Calculated properties

Formula  Space group  System  Theory  Remark  Result
alpha-quartz SiO2  P3221  P on Si's site next to P on Si's site, net spin 1 μB at charge -1 and 0 μB at charge -2, in a metastable form at charge -2  r2SCAN  one charge is never the lowest (negative U); it has rearranged away from the named sites; such values missed their lab check  energy released on relaxing charge state -1 from the equilibrium geometry of charge state -2 to its own 2.13 eV; energy released on relaxing charge state -2 from the equilibrium geometry of charge state -1 to its own 2.15 eV
C on Ga's site with added H near the interface of Si3N4 on the polar faces of GaN  -  0.5 Å deep in GaN, interface 1, Ga-face (0001) GaN/Si3N4  HSE06  one site in one model  spin-only total magnetic moment of the supercell, charge state +2 0.00 μ_B
a-In-Ga-O (cation ratio In:Ga = 1:2)  -  O atom (bonded to 1 In and 2 Ga; 3.16 Å from the defect) at an O vacancy (charge +2; the missing O was bonded to 1 In and 2 Ga; nearest metals Ga at 2.4 Å, In at 2.5 Å, Ga at 2.5 Å, In at 3.1 Å and Ga at 3.6 Å)  r2SCAN  not checked against measurements; a learned potential made the glass; includes a lasting rearrangement of the glass; without the cell's charged background, about 0.2 eV higher per unit of positive charge; with the core hole its sign may differ  O 1s binding energy shift in the initial-state approximation, relative to the O mean in the pristine film 0.27 eV; initial-state contribution to the O 1s binding energy shift, referenced to the same atom with no defect present 0.26 eV
gaseous BMe(AsH3)  -  name: (arsine)(methyl)boron  binary-encounter-Bethe (BEB) theory on G0W0 levels//ωB97X-D3(BJ)  not checked against measurements; a ground state's spin is unsure  electron collisional ionisation rate coefficient in a Maxwellian plasma with kT_e = 2 eV 6.9e-16 m³/s; electron collisional ionisation rate coefficient in a Maxwellian plasma with kT_e = 3 eV 4.2e-15 m³/s; electron collisional ionisation rate coefficient in a Maxwellian plasma with kT_e = 5 eV 2.2e-14 m³/s; electron collisional ionisation rate coefficient in a Maxwellian plasma with kT_e = 10 eV 9.7e-14 m³/s
a-In-Zn-O (cation ratio In:Zn = 1:2)  -  In atom (bonded to 6 O; 3.73 Å from the defect) at an O vacancy with one H 2.5 Å away (charge -1; as H on metal; the missing O was bonded to 1 In and 3 Zn; the metals nearest to the vacant site are In at 1.6 Å, Zn at 1.8 Å, Zn at 1.8 Å, Zn at 2.1 Å and In at 3.4 Å)  HSE06 on r²SCAN geometries  such values missed their lab check, which had only other elements; a learned potential made the glass; it may ionize in a larger cell; metals trap two of the electrons, and in HSE06 such forms are almost never as stable as charge +1  ¹¹⁵In quadrupolar coupling constant C_Q -148 MHz
bixbyite In2O3  Ia-3  W on In's site next to interstitial O, charge +3, C1 symmetry, further mode above the host's phonon bands: the 3rd highest of 3, largest on an O with 4 In as neighbours  r2SCAN  -  ω_harm 642 cm-1
O vacancy near an interface of the HfO2/SiO2/Si(001) stack  -  within amorphous SiO2, 2.3 Å from interface 3 (second SiO2/HfO2 boundary), 2 Si neighbours at the site  HSE06  one site in one model; one charge is only metastable; not converged with the cell's size; this method missed its lab check; includes rebonding  offset ΔQ of the potential energy minima in the configuration coordinate diagram, +1/0 23.9 amu^½ Å
the reaction Mo(acac)2* + H* → Mo(acac)* + Hacac* on Mo(111)  -  Hacac: acetylacetone (enol), acac: acetylacetonate  r²SCAN+rVV10//rev-vdW-DF2  the same calculation in rev-vdW-DF2 missed its lab check; a much lower path may exist; only an estimate, as no saddle converged  ETS − EIS, with the reactants adsorbed separately as the initial state 4.36 eV
otherwise uncovered germanium (001) surface with 2×1 periodicity  -  reaction CH2* → CH* + H* (decomposition of an adsorbed fragment; the group's H moves to a surface Ge atom that is two bonds from its site) bridging the two atoms of one dimer (Ge and Ge), surface supercell of 2.56 nm²  RPBE//r²SCAN+rVV10  not checked against measurements; other bonds change too; the initial surface has a lower form; the surface rearranged as it relaxed  energy of the products relative to the reactants 1.37 eV
H transfer to the surface, AlH2(N(CH3)2)* → AlH(N(CH3)2)* + H*, on Al/Ru-terminated RuAl(110)  -  -  r²SCAN+rVV10//rev-vdW-DF2  this method puts whole depositions too far uphill; the slab's lower magnetic state isn't used  reaction energy for separately adsorbed reactants and products 0.03 eV
AlCl3* + CuI* → AlCl3I* + Cu* on Al/Cu-terminated θ-CuAl2(101)  -  -  optB88-vdW//rev-vdW-DF2  the same calculation in rev-vdW-DF2 missed its lab check; only an estimate, as no saddle converged; further bonds break past the saddle  ETS − EIS, with the reactants adsorbed separately as the initial state 0.74 eV
gaseous NbCl5(py)  -  name: pentachloro(pyridine)niobium  binary-encounter-Bethe (BEB) theory on Hartree-Fock orbitals with an ωB97M-V threshold  not checked against measurements  maximum total electron-impact ionization cross section 29.8 Å²; peak position of the electron-impact ionization cross section 75 eV
glassy Ta3N5  -  one He atom, deepest energy well in a single cell, centered 2.53 Å from the closest atom of the undisturbed matrix, with a closest contact of 2.57 Å between He and N  rev-vdW-DF2 on r²SCAN+rVV10 geometries  not checked against measurements; a learned potential made the glass  dissolution energy (referenced to the free gas, negative if favorable) 0.29 eV
α-AlF3(01-12) at its sixfold site  -  reaction Al(OiPr)3* → Al vacancy + Al(OiPr)3(g) at a top Al atom (originally bonded to 6 F), 1.92 nm² cell  rev-vdW-DF2//r²SCAN+rVV10  not checked against measurements; a state may be metastable  etch product desorption energy 4.56 eV
BH2OC(CF3)(CHC(CF3)(O))/Ir(100)  -  -  rev-vdW-DF2  a lower, chelated state may have been missed; some starts fell apart, so it may be short-lived  d(O–C) in the adsorbate 1.46 Å; longest carbon-carbon bond length in the adsorbate 1.57 Å; largest C-F bond length inside the adsorbate 1.36 Å
zinc-blende GaAs  F-43m  Si on As's site next to a vacancy of As, net spin 0 μB at charge 0 and 1 μB at charge -1  r2SCAN  one charge is never the lowest (negative U); this method missed its lab check  E(0/-1) - E_VBM 0.83 eV; E_CBM - E(0/-1) 0.12 eV